Computed values

Q: What does r2SCAN+rVV10 give for Rb₂HgBe₁₅NiHf₁₆Te₁₆ (P1) (remark: with spin-orbit coupling)?
A: The energy relative to competing phases is 35 meV/atom.